DFT results

With r²SCAN+rVV10 with HSE06 band edges, we obtain for SrMg$_{2}$As$_{2}$(0001) deposited on Cu$_{2}$CdSiSe$_{4}$(010), coincidence cell 2 a barrier height for holes going from SrMg$_{2}$As$_{2}$ to Cu$_{2}$CdSiSe$_{4}$ of 0.692 eV and a barrier height for electrons going from Cu$_{2}$CdSiSe$_{4}$ to SrMg$_{2}$As$_{2}$ of 0.976 eV. Calculations on Y4TeSe3 (P63/mmc) with r2SCAN meta-GGA yield a volume of 25.2 Å³/atom. Calculations on a bilayer with PtSe$_{2}$ on top of HfNBr with r²SCAN+rVV10 with HSE06 band edges (remark: this method failed a lab check: barrier for holes) yield a barrier height for holes going from HfNBr to PtSe$_{2}$ of -1.17 eV. With r²SCAN+rVV10, we obtain for CuPd(110) on LaAlO3(10−14) (rhombohedral perovskite structure) (remark: this method failed a lab check: a work of adhesion's change between two substrates) an ideal work of separation of 1.43 J m⁻², a metal–substrate work of adhesion W$_{a}$ (not exceeding 2σ_metal) of 1.43 J m⁻² and a Young's contact angle of 106 degrees. With r²SCAN+rVV10, we obtain for Fm-3m Ni(110) on Pm-3m CsCl(110) (remark: this method failed a lab check: work of separation) an ideal work of separation of 0.616 J m⁻². Calculations on Y$_{3}$Ge$_{4}$(001) grown on NiSi(001) with r²SCAN+rVV10 yield an ideal work of separation of 2.62 J m⁻², a minimum distance across the interface d$_{min}$ of 2.39 Å and a ΔΦ (Y$_{3}$Ge$_{4}$ relative to NiSi) of -1.85 eV. With r²SCAN+rVV10 with HSE06 band edges, we obtain for P-3m1 Sm2O2S(0001) on Fd-3m Si(111), fit 4 (remark: 4f levels left out) a barrier height for holes going from Sm$_{2}$O$_{2}$S to Si of -2.26 eV and a barrier height for electrons going from Si to Sm$_{2}$O$_{2}$S of 0.558 eV. Calculations on Li(100) grown on LuS(100) with r²SCAN+rVV10 yield an ideal work of separation of 0.884 J m⁻², a minimum distance across the interface d$_{min}$ of 2.31 Å and a ΔΦ (Li relative to LuS) of 0.652 eV. Calculations on Al(100) grown on ZrTe$_{3}$(001) with r²SCAN+rVV10 yield an ideal work of separation of 0.610 J m⁻², a minimum distance across the interface d$_{min}$ of 2.95 Å and a ΔΦ (Al relative to ZrTe$_{3}$) of -0.684 eV. Calculations on Ta(110) in contact with SrF$_{2}$(111) with r²SCAN+rVV10 yield an equilibrium interfacial distance d$_{0}$ of 2.30 Å. Calculations on Al$_{6}$Sr$_{4}$O$_{12}$Te sodalite with r2SCAN meta-GGA yield a MCIA on the silicon (111) substrate for mismatch up to 2% of 154 Å² and a lattice mismatch strain with Si(111) at the best simple match of 18.0 %. With r²SCAN with HSE06 band edges, we obtain for the YAs/InP(001) metal-semiconductor junction (remark: this method failed a lab check: a barrier's change between two contacts on one III–V crystal; this method failed a lab check: a barrier's change between two nitrides or other such compounds on Si or Ge) an electron injection barrier of -0.322 eV and a hole injection barrier of 1.66 eV. Calculations on LaMg(100) grown on LaS(100) with r²SCAN+rVV10 yield an ideal work of separation of 1.13 J m⁻², a minimum distance across the interface d$_{min}$ of 2.90 Å and a ΔΦ (LaMg relative to LaS) of 0.508 eV. With r²SCAN+rVV10, we obtain for Ir(110) grown on CdTe(110) (remark: this method failed a lab check: work of separation) an ideal work of separation of 2.26 J m⁻². With HSE06 + spin-orbit coupling, we obtain for GaAs/AlAs0.0625P0.9375 on GaAs(001) a barrier height for electrons going from GaAs to AlAs$_{0.0625}$P$_{0.9375}$ of -0.314 eV, a barrier height for holes going from GaAs to AlAs$_{0.0625}$P$_{0.9375}$ of 0.880 eV, a theoretical energy gap of GaAs of 1.30 eV and a theoretical energy gap of AlAs$_{0.0625}$P$_{0.9375}$ of 1.87 eV. With r²SCAN+rVV10, we obtain for MgGeP$_{2}$(001) grown on Ca$_{3}$WO$_{6}$(001) an ideal work of separation of 1.41 J m⁻², a minimum distance across the interface d$_{min}$ of 1.70 Å and an interface dipole of 2.74 eV.